{"compound": "TiN(100) in which 8.4 N per nm² have been replaced by O, from an initially bare slab", "system": "recoil ejection of TiO3 from the surface, outward-normal kick to the whole TiO3 group incl. shared ligands, 2 Ti-N and 12 O-Ti bonds to the surface, Ti 0.36 Å below the highest atom, 0.71 nm² cell, 0 K, one trajectory, 23.21 eV recoil, departing fragment = kicked atoms plus ligands that stayed on them, minus any that broke away", "method": "r²SCAN molecular dynamics", "rise of the leaving fragment at t = 80.59 fs [Å]": 3.55, "rise of the leaving fragment at t = 104.56 fs [Å]": 4.01, "rise of the leaving fragment at t = 167.63 fs [Å]": 5.18, "rise of the leaving fragment at t = 170.15 fs [Å]": 5.21, "rise of the leaving fragment at t = 199.08 fs [Å]": 5.50}
{"compound": "aminated monoclinic HfO2(001), with 3.8 bridging NH2 and 3.8 bridging OH per nm², then modified (added HF: 0.9 per nm²)", "system": "recoil ejection of Hf(NH3) from the surface, Hf(NH3) launched outward along the surface normal with 19.27 eV, all its atoms at one velocity, 5 Hf-O and 1 Hf-F surface bonds, Hf 2.72 Å below the highest atom, 1.06 nm² cell at 0 K, single run, the outgoing fragment being the kicked atoms with any ligands still hanging on, minus any that broke away", "method": "r²SCAN molecular dynamics", "remark": "may be off, as the trajectory didn't conserve energy well", "rise of the leaving fragment at t = 130.3 fs [Å]": 3.52, "rise of the leaving fragment at t = 161.8 fs [Å]": 4.01, "rise of the leaving fragment at t = 196.3 fs [Å]": 4.51, "rise of the leaving fragment at t = 241.3 fs [Å]": 5.01, "rise of the leaving fragment at t = 292.3 fs [Å]": 5.51, "rise of the leaving fragment at t = 347.8 fs [Å]": 6.01}
{"compound": "initially bare Al(110), then modified (added Cl: 8.9 per nm²)", "system": "recoil ejection of AlCl2 from the surface, kick along the outward normal to the group AlCl2 as a whole, which has 2 Al-Cl bonds to the surface and whose Al lies 1.66 Å below the highest atom, 0.90 nm² cell at 0 K, one trajectory after a recoil of 3.123 eV, the departing fragment being the kicked atoms with any ligands that hung on them, less any that have broken away", "method": "r²SCAN molecular dynamics", "remark": "may be off, as the trajectory didn't conserve energy well", "rise of the leaving fragment at t = 22.67 fs [Å]": 0.55, "rise of the leaving fragment at t = 45.73 fs [Å]": 1.02, "rise of the leaving fragment at t = 80.79 fs [Å]": 1.52, "rise of the leaving fragment at t = 131.44 fs [Å]": 2.03, "rise of the leaving fragment at t = 174.29 fs [Å]": 2.52, "rise of the leaving fragment at t = 213.25 fs [Å]": 3.04}
{"compound": "a-SiO2 with 2.1 OSiMe3 nm⁻² and 2.1 OH nm⁻²", "system": "recoil ejection of Si(OH)2 from the surface, Si(OH)2 given 17.43 eV along the outward surface normal as one unit, bound by 2 Si-O bonds, Si 4.83 Å beneath the top atom, 1.45 nm² cell, T = 0 K, one MD run, leaving fragment counted as the kicked atoms and any ligands that stayed on them, without those that detached", "method": "r²SCAN molecular dynamics", "remark": "may be off, as the trajectory didn't conserve energy well; a learned potential made the glass", "rise of the leaving fragment at t = 7.37 fs [Å]": 0.53, "rise of the leaving fragment at t = 14.98 fs [Å]": 1.02, "rise of the leaving fragment at t = 24.79 fs [Å]": 1.55, "rise of the leaving fragment at t = 35.83 fs [Å]": 2.02, "rise of the leaving fragment at t = 49.29 fs [Å]": 2.52, "rise of the leaving fragment at t = 65.87 fs [Å]": 3.01}